Calculated properties

ZrMnGe [I4/mmm, tetragonal], uniaxially strained by +0.75% along [001] by SCAN => density of states N(E) averaged over approximately EF ± 0.2 eV 0.729 states/eV per atom, spin polarization P close to the Fermi level -31.53 %, largest on-site spin moment 2.684 μ_B
C7H8N4S [P21], at 1 GPa by evGW@r²SCAN => calculated energy gap 5.33 eV
MgRhCo2C [P4/mmm], +2.25% biaxial strain in the (001) plane by PBEsol+DMFT => calculated energy gap 0.00 eV
Hf5WZn2 [I4/mmm, tetragonal] by HISS => average volume per atom 19.5 Å³ per atom